{"compound": "CaNiSi3", "space_group": "No. 65", "method": "r2SCAN meta-GGA", "remark": "metallic, and in good metals electrons carry most of the heat", "ratio of bulk modulus to shear modulus": 1.38, "compressional wave velocity [km s⁻¹]": 7.48, "transverse sound velocity [km s⁻¹]": 4.54, "average speed of sound [km s⁻¹]": 5.01, "Debye temperature [K]": 584, "minimum lattice thermal conductivity [W/mK]": 1.4}
{"compound": "CaIn2F8", "space_group": "No. 12", "method": "r2SCAN meta-GGA", "ratio of bulk modulus to shear modulus": 2.57, "compressional wave velocity [km s⁻¹]": 4.86, "transverse sound velocity [km s⁻¹]": 2.46, "average speed of sound [km s⁻¹]": 2.76, "Debye temperature [K]": 337, "minimum lattice thermal conductivity [W/mK]": 0.92}
{"compound": "Sr2Pd6Sn", "space_group": "No. 12", "method": "r2SCAN meta-GGA", "remark": "metallic, and in good metals electrons carry most of the heat", "ratio of bulk modulus to shear modulus": 2.97, "compressional wave velocity [km s⁻¹]": 4.05, "transverse sound velocity [km s⁻¹]": 1.95, "average speed of sound [km s⁻¹]": 2.19, "Debye temperature [K]": 240, "minimum lattice thermal conductivity [W/mK]": 0.60}
{"compound": "La2SnBi5", "space_group": "No. 65", "method": "r2SCAN+rVV10", "remark": "metallic, and in good metals electrons carry most of the heat", "ratio of bulk modulus to shear modulus": 4.17, "compressional wave velocity [km s⁻¹]": 2.79, "transverse sound velocity [km s⁻¹]": 1.19, "average speed of sound [km s⁻¹]": 1.34, "Debye temperature [K]": 128, "minimum lattice thermal conductivity [W/mK]": 0.30}
{"compound": "Zr3Ru2Pd", "space_group": "No. 123", "method": "r2SCAN meta-GGA", "remark": "metallic, and in good metals electrons carry most of the heat", "ratio of bulk modulus to shear modulus": 3.06, "compressional wave velocity [km s⁻¹]": 5.23, "transverse sound velocity [km s⁻¹]": 2.49, "average speed of sound [km s⁻¹]": 2.81, "Debye temperature [K]": 320, "minimum lattice thermal conductivity [W/mK]": 0.84}
{"compound": "HfRh2Si2", "space_group": "No. 139", "method": "r2SCAN meta-GGA", "remark": "metallic, and in good metals electrons carry most of the heat", "ratio of bulk modulus to shear modulus": 2.12, "compressional wave velocity [km s⁻¹]": 5.93, "transverse sound velocity [km s⁻¹]": 3.19, "average speed of sound [km s⁻¹]": 3.56, "Debye temperature [K]": 429, "minimum lattice thermal conductivity [W/mK]": 1.1}
{"compound": "Zr3PtP", "space_group": "No. 63", "method": "r2SCAN meta-GGA", "remark": "metallic, and in good metals electrons carry most of the heat", "ratio of bulk modulus to shear modulus": 2.32, "compressional wave velocity [km s⁻¹]": 5.14, "transverse sound velocity [km s⁻¹]": 2.69, "average speed of sound [km s⁻¹]": 3.01, "Debye temperature [K]": 328, "minimum lattice thermal conductivity [W/mK]": 0.79}
{"compound": "HgZn3S4", "space_group": "P-43m", "method": "r2SCAN meta-GGA", "ratio of bulk modulus to shear modulus": 2.62, "compressional wave velocity [km s⁻¹]": 4.61, "transverse sound velocity [km s⁻¹]": 2.32, "average speed of sound [km s⁻¹]": 2.60, "Debye temperature [K]": 281, "minimum lattice thermal conductivity [W/mK]": 0.68}
{"compound": "MnB2", "space_group": "Pmmn", "method": "r2SCAN meta-GGA", "remark": "metallic, and in good metals electrons carry most of the heat", "ratio of bulk modulus to shear modulus": 1.16, "compressional wave velocity [km s⁻¹]": 9.92, "transverse sound velocity [km s⁻¹]": 6.29, "average speed of sound [km s⁻¹]": 6.92, "Debye temperature [K]": 1038, "minimum lattice thermal conductivity [W/mK]": 3.2, "lab value": "MnB2 (P6/mmm): Debye temperature = 630 K (calorimetric, low temperature, acoustic modes only convention, low-temperature heat capacity)"}
{"compound": "yttrium sesquisulfide", "space_group": "No. 11", "method": "r2SCAN meta-GGA", "ratio of bulk modulus to shear modulus": 2.29, "compressional wave velocity [km s⁻¹]": 5.53, "transverse sound velocity [km s⁻¹]": 2.90, "average speed of sound [km s⁻¹]": 3.25, "Debye temperature [K]": 339, "minimum lattice thermal conductivity [W/mK]": 0.77}
{"compound": "Y6PSe2S3", "space_group": "No. 12", "method": "r2SCAN meta-GGA", "remark": "metallic, and in good metals electrons carry most of the heat", "ratio of bulk modulus to shear modulus": 1.79, "compressional wave velocity [km s⁻¹]": 5.55, "transverse sound velocity [km s⁻¹]": 3.14, "average speed of sound [km s⁻¹]": 3.49, "Debye temperature [K]": 369, "minimum lattice thermal conductivity [W/mK]": 0.83}
{"compound": "L12 TiZn3", "method": "r2SCAN meta-GGA", "remark": "metallic, and in good metals electrons carry most of the heat", "ratio of bulk modulus to shear modulus": 2.50, "compressional wave velocity [km s⁻¹]": 4.97, "transverse sound velocity [km s⁻¹]": 2.54, "average speed of sound [km s⁻¹]": 2.85, "Debye temperature [K]": 347, "minimum lattice thermal conductivity [W/mK]": 0.94}
{"compound": "SrCoGe", "space_group": "P4/nmm", "method": "r2SCAN+rVV10", "remark": "metallic, and in good metals electrons carry most of the heat", "ratio of bulk modulus to shear modulus": 1.20, "compressional wave velocity [km s⁻¹]": 3.49, "transverse sound velocity [km s⁻¹]": 2.19, "average speed of sound [km s⁻¹]": 2.42, "Debye temperature [K]": 250, "minimum lattice thermal conductivity [W/mK]": 0.53}
{"compound": "calcite-type aluminium orthoborate", "method": "r2SCAN meta-GGA", "ratio of bulk modulus to shear modulus": 1.48, "compressional wave velocity [km s⁻¹]": 10.9, "transverse sound velocity [km s⁻¹]": 6.52, "average speed of sound [km s⁻¹]": 7.22, "Debye temperature [K]": 1078, "minimum lattice thermal conductivity [W/mK]": 3.4}
{"compound": "ScMn2Al10", "space_group": "No. 63", "method": "r2SCAN meta-GGA", "remark": "metallic, and in good metals electrons carry most of the heat", "ratio of bulk modulus to shear modulus": 1.58, "compressional wave velocity [km s⁻¹]": 7.02, "transverse sound velocity [km s⁻¹]": 4.11, "average speed of sound [km s⁻¹]": 4.56, "Debye temperature [K]": 542, "minimum lattice thermal conductivity [W/mK]": 1.4}
{"compound": "SrLaAuTe3", "space_group": "Cmcm", "method": "r2SCAN+rVV10", "ratio of bulk modulus to shear modulus": 3.49, "compressional wave velocity [km s⁻¹]": 2.83, "transverse sound velocity [km s⁻¹]": 1.29, "average speed of sound [km s⁻¹]": 1.45, "Debye temperature [K]": 136, "minimum lattice thermal conductivity [W/mK]": 0.30}
{"compound": "Mg3Ni3PtO8", "space_group": "No. 166", "method": "r2SCAN+U", "ratio of bulk modulus to shear modulus": 1.72, "compressional wave velocity [km s⁻¹]": 6.72, "transverse sound velocity [km s⁻¹]": 3.85, "average speed of sound [km s⁻¹]": 4.28, "Debye temperature [K]": 591, "minimum lattice thermal conductivity [W/mK]": 1.7}
{"compound": "Zr5Pt", "space_group": "Cmmm", "method": "r2SCAN meta-GGA", "remark": "metallic, and in good metals electrons carry most of the heat", "ratio of bulk modulus to shear modulus": 3.29, "compressional wave velocity [km s⁻¹]": 4.31, "transverse sound velocity [km s⁻¹]": 2.01, "average speed of sound [km s⁻¹]": 2.26, "Debye temperature [K]": 243, "minimum lattice thermal conductivity [W/mK]": 0.60}
{"compound": "V3Cr3C", "space_group": "No. 227", "method": "r2SCAN meta-GGA", "remark": "metallic, and in good metals electrons carry most of the heat", "ratio of bulk modulus to shear modulus": 1.88, "compressional wave velocity [km s⁻¹]": 8.14, "transverse sound velocity [km s⁻¹]": 4.54, "average speed of sound [km s⁻¹]": 5.06, "Debye temperature [K]": 668, "minimum lattice thermal conductivity [W/mK]": 1.9}
{"compound": "SmPdSn", "space_group": "No. 62", "method": "r2SCAN meta-GGA", "remark": "metallic, and in good metals electrons carry most of the heat", "ratio of bulk modulus to shear modulus": 2.41, "compressional wave velocity [km s⁻¹]": 4.04, "transverse sound velocity [km s⁻¹]": 2.09, "average speed of sound [km s⁻¹]": 2.34, "Debye temperature [K]": 245, "minimum lattice thermal conductivity [W/mK]": 0.57}
{"compound": "WCr", "space_group": "No. 74", "method": "r2SCAN meta-GGA", "remark": "metallic, and in good metals electrons carry most of the heat", "ratio of bulk modulus to shear modulus": 1.74, "compressional wave velocity [km s⁻¹]": 5.37, "transverse sound velocity [km s⁻¹]": 3.06, "average speed of sound [km s⁻¹]": 3.40, "Debye temperature [K]": 421, "minimum lattice thermal conductivity [W/mK]": 1.1}
{"compound": "BaGe2S5", "space_group": "No. 227", "method": "r2SCAN+rVV10", "ratio of bulk modulus to shear modulus": 2.11, "compressional wave velocity [km s⁻¹]": 3.96, "transverse sound velocity [km s⁻¹]": 2.13, "average speed of sound [km s⁻¹]": 2.38, "Debye temperature [K]": 239, "minimum lattice thermal conductivity [W/mK]": 0.52}
{"compound": "Mo3Cr3B4", "space_group": "No. 38", "method": "r2SCAN meta-GGA", "remark": "metallic, and in good metals electrons carry most of the heat", "ratio of bulk modulus to shear modulus": 1.37, "compressional wave velocity [km s⁻¹]": 7.94, "transverse sound velocity [km s⁻¹]": 4.83, "average speed of sound [km s⁻¹]": 5.34, "Debye temperature [K]": 732, "minimum lattice thermal conductivity [W/mK]": 2.1}
{"compound": "DyCuPb", "space_group": "No. 194", "method": "r2SCAN meta-GGA", "remark": "metallic, and in good metals electrons carry most of the heat", "ratio of bulk modulus to shear modulus": 1.78, "compressional wave velocity [km s⁻¹]": 3.55, "transverse sound velocity [km s⁻¹]": 2.01, "average speed of sound [km s⁻¹]": 2.24, "Debye temperature [K]": 236, "minimum lattice thermal conductivity [W/mK]": 0.53}